Calculated properties

| compound | system | method | remark | shorter of the two reacting Hf-N distances at the TS [Å] | longer of the two Hf-N distances involved in the reaction at the transition state [Å] | shorter of the two reacting Cl-Hf distances at the TS [Å] | longer of the two Cl-Hf distances involved in the reaction at the transition state [Å] |
|---|---|---|---|---|---|---|---|
| amorphous HfO₂ with 6.7×10¹⁴ OH/cm² | reaction [C7H8N]* + HfCl4 → Cl* + [C7H8N]HfCl3 at a full inhibitor layer of p-toluidine (bound by toluidine + OH* → C7H8N* + H2O; 4.2 per nm²), 1.19 nm² cell | r2SCAN+rVV10 | an unconfirmed saddle; one patch of a glass that a learned potential made | 2.23 | 2.92 | 2.43 | 4.16 |